Simulation summary

* Hg4Pb2S3Se3 (P1), under biaxial strain of +1% in the (001) plane: evGW0@r2SCAN calculated smallest direct gap 2.185 eV
* Be4O3S (Amm2), under biaxial strain of +1% in the (001) plane: optB86b-vdW energy relative to the unstrained cell 1.619 meV/atom, mean in-plane stress, positive in tension 3.110 GPa
* Ga2Na2STe3 (P3m1): rVV10 formation energy -0.23 eV/atom
* CsBrCl2 (P63/mmc): HSE06 calculated smallest direct gap 3.883 eV
* intermetallic TaFe2Rh (I4/mmm), constrained to the CrFe2Rh lattice: vdW-DF-cx+SOC density of states within about 0.2 eV of the Fermi level 1.089 states/eV per atom, largest spin moment on one atom 0.676 μB, largest orbital moment on one atom, in size 0.024 μB
* SnGe6C (P3m1), +2.25% uniaxial strain along [0001], other dimensions held: r2SCAN (remark: without LO-TO splitting) highest zone-center phonon 570 cm-1
* intermetallic AuPdIn (C2/m): SG4 formation energy -0.37 eV/atom
* cadmium mercury sulfide CdHgS2 (R3m), constrained to the CdHgSe2 lattice: r2SCAN+SOC calculated smallest direct gap 0.273 eV